First-principles data

| compound | case | method | remark | result |
|---|---|---|---|---|
| bare θ-TaN(0001), ending in Ta | surface Ta atom (bonded to H and 3 N, and to C of the adsorbate; level with the adsorbate-free surface's top heavy atom; one of 2 alike) beside reacted EtSH (split into C2H5 (on Ta), S (on Ta) and H (on Ta)), adsorbate coverage of 1.12 per nm² | RPBE ΔSCF on r2SCAN+rVV10 geometries | its lab check passed, but had no case like this; the surface is metastable, as it has a lower form; its calibration, in a metal, may not carry over; other products may be lower | EB(Ta 4f7/2) (EF = 0, calibrated to one experimental line) 22.56 eV |
| adsorbate-free Ta(110) | surface Ta atom (bonded to 10 Ta, and to Cl and Hf of the adsorbate; level with the adsorbate-free surface's top heavy atom; one of 2 alike) beside the adsorbed product of the step HfCl4 → HfCl3* + Cl*, adsorbate coverage of 0.81 per nm² | PBEsol ΔSCF on r2SCAN+rVV10 geometries | its lab check passed, but had no case like this; the product may have lower forms | EB(Ta 4f7/2) (EF = 0, calibrated to one experimental line) 21.75 eV; ΔBE(Ta 4f7/2) vs. the substrate peak 0.19 eV |